compound; symmetry; system; theory; remark; result
Pb3ZrTi2O9; P4mm; Ga incorporated on the Pb sublattice (Ga_{Pb}) (site 2 of 3), 1 out of 6; B3LYP; doubtful; "net magnetic moment of the simulation cell (spin only) 0.500 μB; maximum atom-resolved spin moment 0.105 μB"
BiSb3SeTe5; Cm; -; B3LYP; -; "calculated largest energy gap near the Fermi level 0.790 eV; calculated E_gap (HOMO-LUMO) 0.790 eV"